When the reaction Al(TMEDA)* + 3 F* → Al vacancy + AlF3(TMEDA)(g) (TMEDA = tetramethylethylenediamine) at a top Al atom (originally bonded to 5 F) on α-AlF$_3$(11$\bar{2}$0) surface (1.39 nm² supercell) is calculated with ωB97M-V//r2SCAN+rVV10 (remark: not checked against measurements), the desorption energy of the etch product is 4.96 eV.